Simulation summary

H-decorated V_O near the interface of amorphous Al2O3 on ZnO(11-20), within non-crystalline Al2O3, 0.5 Å from interface no. 1 by TASK (remark: one site in one model; the passivant doesn't stay bonded at the defect; its depth differs with its charge; the same calculation in HSE06 missed its lab check) → Et − Ev (+3/+1), ZnO 1.66 eV